DFT results

Crystal, Space group, System, Method, Result
NaBiTi₂O₆, "C2/c, #15", -, DFT-HSE06, energy of formation -2.49 eV/atom
SrCu₂O₃, "Cmmm, #65", -, PBEsol+DMFT, largest lasting moment of a d shell in the paramagnet 0.794 μB; largest instantaneous moment of a d shell 0.920 μB
Sr2HfNbSe6, P4/mmm, -, optB86b-vdW, calculated band gap 0.00 eV
LaCoInGaBi, "P1, #1", -, DFT-HSE06, density of states within about 0.4 eV of the Fermi level 0.261 states/eV per atom
Pb2ZrTiO6, Pmm2, -1.5% biaxial strain in the (001) plane, PBE0, calculated smallest direct gap 4.344 eV
Ti₂ZrMoS₈, "P2/m, #10", constrained to the Ti₂ZrMoSe₈ lattice, rVV10, net moment 0.16 μB/atom
PbAl₂SnO₆, "P4/mmm, #123", constrained to the BaAl₂SnO₆ lattice, DFT-PBEsol, density of states within about 0.2 eV of the Fermi level 0.261 states/eV per atom
InSbCl₆, "C2/m, #12", -, DFT-r2SCAN, mean distance from the Cl site to its 2 nearest neighbours 2.595 Å